Calculated properties

r²SCAN+rVV10 gives As2 Hg2 Zn1 in P212121, no. 19 a density of 8.36 g/cm³ and a cohesive energy of 1.85 eV/atom.

DFT-r2SCAN predicts that AgVO3 in R3c has a density of 6.14 g/cm³, an energy above competing phases of 93 meV/atom and a cohesive energy of 4.97 eV/atom. As measured, AgVO3 (orthorhombic) has a density of 5200 kg/m³.

r²SCAN+rVV10 predicts that Li2Ag4PbBr8 in C2/m has a density of 5.76 g/cm³, an energy above competing phases of 35 meV/atom and a cohesive energy of 2.93 eV/atom.

DFT-r2SCAN predicts that Be1 Na2 Si5 in I-42d, no. 122 has a density of 2.26 g/cm³, an energy above competing phases of 70 meV/atom and a cohesive energy of 3.63 eV/atom.